Simulation summary

## triclinic Cd3Zn3SeSTe4 (No. 1), 2/2 superlattice
Stillinger-Weber (force field) results
shear modulus (Hill average): 25.53 GPa
Young's modulus (Hill average): 66.72 GPa
Poisson's ratio (Hill average): 0.307
longitudinal speed of sound in a polycrystal: 4.037 km/s
transverse speed of sound in a polycrystal: 2.132 km/s
elastic Debye temperature: 232.4 K

## rhombohedral V2SiGeO4 (No. 166), 1/1 superlattice
PET-OMat-S (machine-learned potential) results
remark: doubtful: it relaxed to a cell whose proportions differ from the given one's by over 8%
shear modulus (Hill average): 44.39 GPa
Young's modulus (Hill average): 119.1 GPa
elastic constant C11: 165.7 GPa
elastic constant C12: 104.6 GPa
elastic constant C13: 73.85 GPa
elastic constant C33: 309.2 GPa